Simulation summary

Compound  Space group  Case  Functional  ε⊥ (normal to the (0001) plane) [%]
δ-molybdenum mononitride  No. 186  -3% (0001) biaxial strain  PBEsol  1.793
ordered CdS0.5Se0.5  No. 160  +3% (0001) biaxial strain  PBEsol  -2.618